With a mean-field microkinetic model on optB88-vdW//rev-vdW-DF2 (worse than guessing on published processes), we obtain for the Ni(CH2CHCH2)2/H2O2 thermal ALD process for Ni on Ni(111) (doses: 10 Pa for 2 s then 100 Pa for 10 s, with 5 s purges) (remark: this model missed its lab check; the model has no sink for the precursor's carbon, so any that stays limits growth; no sign that the precursor is stable) a top of the ALD temperature window over a 50 to 400 °C sweep of 225 °C.